DFT results

ordered MoS$_{1.75}$Te$_{0.25}$ [P3m1], point defect V$_{\mathrm{S}}^{0}$ (site 6 of 7), 36-atom host supercell by MN12-SX → calculated widest gap near the Fermi level 0.261 eV, calculated gap between filled and empty levels 0.261 eV
Pt$_6$ScY$_5$ [C2/m], point defect V$_{\mathrm{Pt}}^{0}$ (next to 6 Pt, 1 Sc and 7 Y), relative to the pure elements, supercell of 24 atoms by OFR2 (remark: doubtful: it includes the strain energy of another functional's geometry) → formation energy 2.1 eV